Calculated properties

compound & space group & case & method & remark & weakest principal silicon-29 hyperfine coupling [MHz] & median-magnitude eigenvalue of A(²⁹Si) [MHz] & largest-magnitude principal value of the ²⁹Si hyperfine tensor [MHz] \\
\hline
silicon (Si) & - & Na–Zn complex (Na$_{\mathrm{i}}$–Zn$_{\mathrm{Si}}$), charge 0, spin 1/2, about Cs symmetry, nucleus: Si with 3 Si at 2.33 to 2.40 Å, 1 Zn at 2.45 Å and 1 Na at 2.73 Å, 4.02 Å from the atom with the most spin, mean of 2 alike & HSE06 hybrid DFT & probably depends on the cell's size; rough, as it's sensitive to the k-mesh; the isotropic part lacks core polarization & -2.22 & -2.66 & -14.7 \\
3C-SiC & F-43m & B on C's site next to B on C's site, 3C polytype, charge +1, spin 1/2, about Cs symmetry, nucleus: Si with 3 C at 1.88 to 1.89 Å and 1 B at 1.96 Å, 1.96 Å from the atom with the most spin, mean of 2 alike & HSE06 hybrid DFT & probably depends on the cell's size; the isotropic part lacks core polarization & 4.12 & 17.1 & 17.7 \\